Simulation summary

| Crystal | Space group | System | Theory | Remark | b(⁹¹Zr) (axial hf coupling, A∥ = a + 2b) [MHz] |
|---|---|---|---|---|---|
| monoclinic ZrO2 | P21/c | Nb on Zr's site next to interstitial F, charge -1, spin 1/2, about C1 symmetry, nucleus: Zr with 7 O at 2.06 to 2.24 Å, 3.42 Å from the atom with the most spin | DD-PBE0 on HSE06 geometries | hardly checked against measurements for such a metal; the isotropic part lacks core polarization | 0.47 |